Computed values

Within HISS + transition-state theory with a kT/h prefactor, a near-interface dangling-bond defect on a Si atom bonded to three C atoms, in SiO2 on the polar (0001)/(000-1) surfaces of 4H-SiC (0.8 Å into the 4H-SiC from interface 1, the Si face, (0001), of 4H-SiC against SiO2, total charge 0, reaction: Si-H + HF → Si-F + H2) (remark: one path at one site in one model; not checked against measurements) is found to have a log10 kf (kf in s⁻¹, ZPE-corrected) at 125 °C of -5.6, a log10 kf (kf in s⁻¹, ZPE-corrected) at 400 °C of 2.2, a zero-point-corrected log10 of the reverse reaction rate in s⁻¹ at 125 °C of -14.4 and a zero-point-corrected log10 of the reverse reaction rate in s⁻¹ at 400 °C of -3.0. an O vacancy near the interface of amorphous HfO2 on amorphous In3GaZn2O8 (6.3 Å into the amorphous In3GaZn2O8 from interface 2, total charge 0, reaction: the O vacancy + H2 → 2 H on its cations) was studied in HSE06 + transition-state theory with a kT/h prefactor (remark: one path at one site in one model; may include a change elsewhere in the stack; not checked against measurements), where its log10 kf (kf in s⁻¹, ZPE-corrected) at 125 °C equals 4.5, its log10 kf (kf in s⁻¹, ZPE-corrected) at 400 °C equals 8.2, its zero-point-corrected log10 of the reverse reaction rate in s⁻¹ at 125 °C equals -0.1 and its zero-point-corrected log10 of the reverse reaction rate in s⁻¹ at 400 °C equals 5.5. regular aluminum-oxygen bond near the interface of amorphous Al2O3 on amorphous In3GaZn2O8 (0.0 Å into the amorphous Al2O3 from interface 1, total charge 0, reaction: among the atoms of Al-O + HF, a step that breaks Zn-O, Zn-O, O-H, O-Al and Al-O and forms Ga-O, Zn-O, Zn-O, Zn-O, O-H and Al-O) was studied in r2SCAN+rVV10 + transition-state theory with a kT/h prefactor (remark: one path at one site in one model; a more direct path may be much lower; may include a change elsewhere in the stack; not checked against measurements), where its log10 kf (kf in s⁻¹, ZPE-corrected) at 125 °C equals 6.9, its log10 kf (kf in s⁻¹, ZPE-corrected) at 400 °C equals 9.6, its zero-point-corrected log10 of the reverse reaction rate in s⁻¹ at 125 °C equals 4.6 and its zero-point-corrected log10 of the reverse reaction rate in s⁻¹ at 400 °C equals 8.2. Within HISS + transition-state theory with a kT/h prefactor, a Si dangling bond (backed by two Si and one Ge, a model of the Pb1 centre) near the interface of SiO2 layer on Si0.75Ge0.25(001) strained to match silicon in-plane (1.0 Å into the Si0.75Ge0.25 from interface 1, total charge 0, reaction: Si• + H2 → Si-H + H) (remark: one path at one site in one model; the same calculation in HSE06 missed its lab check) is found to have a log10 kf (kf in s⁻¹, ZPE-corrected) at 125 °C of -0.6, a log10 kf (kf in s⁻¹, ZPE-corrected) at 400 °C of 5.1, a zero-point-corrected log10 of the reverse reaction rate in s⁻¹ at 125 °C of 10.7 and a zero-point-corrected log10 of the reverse reaction rate in s⁻¹ at 400 °C of 11.8. a Si dangling bond back-bonded to three N atoms near the interface of Si3N4 on the polar faces of Al0.25Ga0.75N (1.0 Å into the amorphous Si3N4 from interface 2, the N face, (000-1), of Al0.25Ga0.75N against Si3N4, total charge 0, reaction: Si-H → bare Si + H on a nearby anion) was studied in HISS + transition-state theory with a kT/h prefactor (remark: one path at one site in one model; a route with other bond changes is lower; not checked against measurements), where its log10 kf (kf in s⁻¹, ZPE-corrected) at 125 °C equals -25.9, its log10 kf (kf in s⁻¹, ZPE-corrected) at 400 °C equals -9.8, its zero-point-corrected log10 of the reverse reaction rate in s⁻¹ at 125 °C equals -2.8 and its zero-point-corrected log10 of the reverse reaction rate in s⁻¹ at 400 °C equals 3.8. an N dangling bond (backed by three Ga) near the interface of Si3N4 on the polar faces of GaN (0.9 Å into the GaN from interface 2, the N face, (000-1), of GaN against Si3N4, total charge 0, reaction: N-H + H′2 → N-H′ + HH′) was studied in r2SCAN+rVV10 + transition-state theory with a kT/h prefactor (remark: one path at one site in one model; not checked against measurements), where its log10 kf (kf in s⁻¹, ZPE-corrected) at 125 °C equals -13.1, its log10 kf (kf in s⁻¹, ZPE-corrected) at 400 °C equals -2.3, its zero-point-corrected log10 of the reverse reaction rate in s⁻¹ at 125 °C equals -3.6 and its zero-point-corrected log10 of the reverse reaction rate in s⁻¹ at 400 °C equals 3.4. Within RPBE + transition-state theory with a kT/h prefactor, a Ge dangling bond bonded to two O atoms and one Ge atom near the interface between GeO2 and Ge(001) in model 2 (1.1 Å into the amorphous GeO2 from interface 1, total charge 0, reaction: Ge• + H2 → Ge-H + H) (remark: one path at one site in one model; not checked against measurements) is found to have a log10 kf (kf in s⁻¹, ZPE-corrected) at 125 °C of -5.4 and a log10 kf (kf in s⁻¹, ZPE-corrected) at 400 °C of 2.3. Within r2SCAN+rVV10 + transition-state theory with a kT/h prefactor, a regular Al-Sn bond near the interface of amorphous Al2O3 on SnO(001) (0.7 Å into the SnO from interface 1, total charge 0, reaction: Al-Sn + H2 → Al-H + H-Sn) (remark: one path at one site in one model; the reactants have a lower arrangement; not checked against measurements) is found to have a log10 kf (kf in s⁻¹, ZPE-corrected) at 125 °C of -20.7 and a log10 kf (kf in s⁻¹, ZPE-corrected) at 400 °C of -6.8. a near-interface Si dangling bond with two Si and one Ge back-bonds in the HfO2/SiO2/Si-strained Si0.75Ge0.25(001) stack (0.4 Å into the Si0.75Ge0.25 from interface 1, the upper (001) face of Si0.75Ge0.25 against SiO2, total charge +1, reaction: Si-H + H on an anion → bare Si + H2) was studied in r2SCAN + transition-state theory with a kT/h prefactor (remark: one path at one site in one model; the reactants have a lower arrangement; the same calculation in HSE06 missed its lab check), where its log10 kf (kf in s⁻¹, ZPE-corrected) at 125 °C equals 1.7 and its log10 kf (kf in s⁻¹, ZPE-corrected) at 400 °C equals 6.5. a-HfO2/a-SiO2 interface with a nearby oxygen vacancy (0.8 Å into the amorphous SiO2 from interface 1, total charge 0, reaction: the O vacancy + H2 → 2 H on its cations) was studied in r2SCAN + transition-state theory with a kT/h prefactor (remark: one path at one site in one model; the bonds that change differ from those named; may include a change elsewhere in the stack; not checked against measurements), where its log10 kf (kf in s⁻¹, ZPE-corrected) at 125 °C equals -21.9, its log10 kf (kf in s⁻¹, ZPE-corrected) at 400 °C equals -7.5, its zero-point-corrected log10 of the reverse reaction rate in s⁻¹ at 125 °C equals -9.2 and its zero-point-corrected log10 of the reverse reaction rate in s⁻¹ at 400 °C equals 0.0. a Si dangling bond (backed by three Si) near the interface of Si2N2O on Si(001) (1.0 Å into the Si from interface 2, total charge 0, reaction: Si-H + HF → Si-F + H2) was studied in r2SCAN + transition-state theory with a kT/h prefactor (remark: one path at one site in one model; the bonds that change differ from those named; not checked against measurements), where its log10 kf (kf in s⁻¹, ZPE-corrected) at 125 °C equals -5.4, its log10 kf (kf in s⁻¹, ZPE-corrected) at 400 °C equals 2.3, its zero-point-corrected log10 of the reverse reaction rate in s⁻¹ at 125 °C equals -13.3 and its zero-point-corrected log10 of the reverse reaction rate in s⁻¹ at 400 °C equals -2.4. regular gallium-oxygen bond near the interface of amorphous Al2O3 on amorphous InGa3Zn2O8 (1.3 Å into the amorphous Al2O3 from interface 1, total charge 0, reaction: among the atoms of Ga-O + H2, a step that breaks H-H and forms O-H and Al-H) was studied in r2SCAN+rVV10 + transition-state theory with a kT/h prefactor (remark: one path at one site in one model; a more direct path may be much lower; a higher saddle may be missing; not checked against measurements), where its log10 kf (kf in s⁻¹, ZPE-corrected) at 125 °C equals -6.1, its log10 kf (kf in s⁻¹, ZPE-corrected) at 400 °C equals 1.9, its zero-point-corrected log10 of the reverse reaction rate in s⁻¹ at 125 °C equals 5.9 and its zero-point-corrected log10 of the reverse reaction rate in s⁻¹ at 400 °C equals 9.0. a Si dangling bond (three O back bonds) near the SiO2/Si(001) interface (model 2) (2.6 Å into the amorphous SiO2 from interface 1, total charge 0, reaction: Si• + H2O → Si-OH + H) was studied in LC-ωPBE + transition-state theory with a kT/h prefactor (remark: one path at one site in one model; not checked against measurements), where its log10 kf (kf in s⁻¹, ZPE-corrected) at 125 °C equals 2.4, its log10 kf (kf in s⁻¹, ZPE-corrected) at 400 °C equals 6.9, its zero-point-corrected log10 of the reverse reaction rate in s⁻¹ at 125 °C equals -6.7 and its zero-point-corrected log10 of the reverse reaction rate in s⁻¹ at 400 °C equals 1.6. Within r2SCAN+rVV10 + transition-state theory with a kT/h prefactor, regular silicon-oxygen bond near the interface of amorphous SiO2 on amorphous InGaZnO4 (0.4 Å into the amorphous InGaZnO4 from interface 1, total charge 0, reaction: Si-O + H2 → Si-H + H-O) (remark: one path at one site in one model; not checked against measurements) is found to have a log10 kf (kf in s⁻¹, ZPE-corrected) at 125 °C of -8.9, a log10 kf (kf in s⁻¹, ZPE-corrected) at 400 °C of 0.2, a zero-point-corrected log10 of the reverse reaction rate in s⁻¹ at 125 °C of -8.6 and a zero-point-corrected log10 of the reverse reaction rate in s⁻¹ at 400 °C of 0.4. Within HSE06 + transition-state theory with a kT/h prefactor, a regular O atom near the interface of amorphous Al2O3 on β-Ga2O3(-201) (1.0 Å into the amorphous Al2O3 from interface 2, total charge +1, reaction: O-H → H on another O, sought towards the channel's middle) (remark: one path at one site in one model; not checked against measurements) is found to have a log10 kf (kf in s⁻¹, ZPE-corrected) at 125 °C of 4.5, a log10 kf (kf in s⁻¹, ZPE-corrected) at 400 °C of 8.2, a zero-point-corrected log10 of the reverse reaction rate in s⁻¹ at 125 °C of 8.2 and a zero-point-corrected log10 of the reverse reaction rate in s⁻¹ at 400 °C of 10.3. Within r2SCAN+rVV10 + transition-state theory with a kT/h prefactor, a-HfO2/a-InGaZnO4 interface with a nearby oxygen vacancy (2.0 Å into the amorphous InGaZnO4 from interface 2, total charge 0, reaction: the O vacancy + H2 → 2 H on its cations) (remark: one path at one site in one model; not checked against measurements) is found to have a log10 kf (kf in s⁻¹, ZPE-corrected) at 125 °C of 4.1, a log10 kf (kf in s⁻¹, ZPE-corrected) at 400 °C of 7.9, a zero-point-corrected log10 of the reverse reaction rate in s⁻¹ at 125 °C of -0.3 and a zero-point-corrected log10 of the reverse reaction rate in s⁻¹ at 400 °C of 5.3. regular aluminum-oxygen bond near the interface of amorphous Al2O3 on amorphous SiO2 (0.6 Å into the amorphous Al2O3 from interface 1, total charge 0, reaction: Al-O + H2 → Al-H + H-O) was studied in r2SCAN + transition-state theory with a kT/h prefactor (remark: one path at one site in one model; not checked against measurements), where its log10 kf (kf in s⁻¹, ZPE-corrected) at 125 °C equals -12.7, its log10 kf (kf in s⁻¹, ZPE-corrected) at 400 °C equals -2.0, its zero-point-corrected log10 of the reverse reaction rate in s⁻¹ at 125 °C equals 5.7 and its zero-point-corrected log10 of the reverse reaction rate in s⁻¹ at 400 °C equals 8.9. Within LC-ωPBE + transition-state theory with a kT/h prefactor, a Ga dangling bond back-bonded to three N atoms near the interface of SiO2 on the polar faces of GaN (0.7 Å into the GaN from interface 1, the Ga face, (0001), of GaN against SiO2, total charge 0, reaction: Ga• + H2O → Ga-OH + H) (remark: one path at one site in one model; the released atom ends up bonded, not free; an end point may not be fully relaxed; may include a change elsewhere in the stack; not checked against measurements) is found to have a log10 kf (kf in s⁻¹, ZPE-corrected) at 125 °C of -7.1 and a log10 kf (kf in s⁻¹, ZPE-corrected) at 400 °C of 1.3. a regular O atom near the interface of amorphous Al2O3 on amorphous InGaZnO4 (2.0 Å into the amorphous Al2O3 from interface 2, total charge +1, reaction: O-H → H on another O, sought towards the channel's middle) was studied in HSE06 + transition-state theory with a kT/h prefactor (remark: one path at one site in one model; not checked against measurements), where its log10 kf (kf in s⁻¹, ZPE-corrected) at 125 °C equals 9.8 and its log10 kf (kf in s⁻¹, ZPE-corrected) at 400 °C equals 11.3. Within HSE06 + transition-state theory with a kT/h prefactor, Si DB with N_2O backbonding near the Si4O5N2/Si(001) interface (1.9 Å into the amorphous Si4O5N2 from interface 1, total charge 0, reaction: Si-H + HCl → Si-Cl + H2) (remark: one path at one site in one model; not checked against measurements) is found to have a log10 kf (kf in s⁻¹, ZPE-corrected) at 125 °C of -10.2, a log10 kf (kf in s⁻¹, ZPE-corrected) at 400 °C of -0.5, a zero-point-corrected log10 of the reverse reaction rate in s⁻¹ at 125 °C of -15.0 and a zero-point-corrected log10 of the reverse reaction rate in s⁻¹ at 400 °C of -3.4. Within HISS + transition-state theory with a kT/h prefactor, an O vacancy near the interface of amorphous ZrO2 on amorphous SiO2 (5.6 Å into the amorphous ZrO2 from interface 1, total charge +1, reaction: H in the O vacancy → the vacancy + H on a nearby anion) (remark: one path at one site in one model; not checked against measurements) is found to have a log10 kf (kf in s⁻¹, ZPE-corrected) at 125 °C of -23.0 and a log10 kf (kf in s⁻¹, ZPE-corrected) at 400 °C of -8.1. a-HfO2/a-InGa3Zn2O8 interface with a nearby oxygen vacancy (2.6 Å into the amorphous InGa3Zn2O8 from interface 2, total charge 0, reaction: the O vacancy + H2 → 2 H on its cations) was studied in RPBE + transition-state theory with a kT/h prefactor (remark: one path at one site in one model; the H2 is bound to the site; not checked against measurements), where its log10 kf (kf in s⁻¹, ZPE-corrected) at 125 °C equals 8.7, its log10 kf (kf in s⁻¹, ZPE-corrected) at 400 °C equals 10.7, its zero-point-corrected log10 of the reverse reaction rate in s⁻¹ at 125 °C equals 1.0 and its zero-point-corrected log10 of the reverse reaction rate in s⁻¹ at 400 °C equals 6.1. a Ga dangling bond with two As and one O back-bond near the Al2O3/cation-terminated In0.5Ga0.5As(001) interface (0.5 Å into the In0.5Ga0.5As from interface 2, the lower cation-terminated (001) face of In0.5Ga0.5As against Al2O3, total charge 0, reaction: Ga-H → bare Ga + H in a nearby bond) was studied in HISS + transition-state theory with a kT/h prefactor (remark: one path at one site in one model; the bonds that change differ from those named; not checked against measurements), where its log10 kf (kf in s⁻¹, ZPE-corrected) at 125 °C equals -3.8 and its log10 kf (kf in s⁻¹, ZPE-corrected) at 400 °C equals 3.2. a regular In-O bond near the interface of amorphous Al2O3 on amorphous InGaZn4O7 (2.0 Å into the amorphous InGaZn4O7 from interface 2, total charge 0, reaction: In-O + H2O → In-OH + H-O) was studied in RPBE + transition-state theory with a kT/h prefactor (remark: one path at one site in one model; more than one step, with one saddle converged; not checked against measurements), where its log10 kf (kf in s⁻¹, ZPE-corrected) at 125 °C equals 0.5, its log10 kf (kf in s⁻¹, ZPE-corrected) at 400 °C equals 5.8, its zero-point-corrected log10 of the reverse reaction rate in s⁻¹ at 125 °C equals 6.3 and its zero-point-corrected log10 of the reverse reaction rate in s⁻¹ at 400 °C equals 9.2.